Simulation summary

crystal & symmetry & case & functional & result \\
\hline
Cu8 Si1 & I4/mmm, no. 139 & - & r2SCAN meta-GGA & a-axis length 7.580 angstrom; lattice constant c 3.620 angstrom; theoretical density 8.567 g/cm^3; mean NN distance 2.509 angstrom \\
O5 Pd1 Ra1 Sr2 & Immm, no. 71 & - & DFT (PBEsol) & density of states within about 0.2 eV of the Fermi energy 0.426 states/eV per atom \\
C1 Sb2 Sc4 & I4/mmm, no. 139 & - & r2SCAN+SOC & volume per atom 20.9 Å³/atom \\
L12 TiAl$_3$ & Pm$\bar{3}$m, no. 221 & under biaxial strain of +0.75% in the (001) plane & WC & reflectance R at λ = 589 nm 52.25 %; n at 589 nm 3.270; imaginary refractive index (589 nm) 3.027; n at 193 nm 0.669; imaginary refractive index (193 nm) 3.053 \\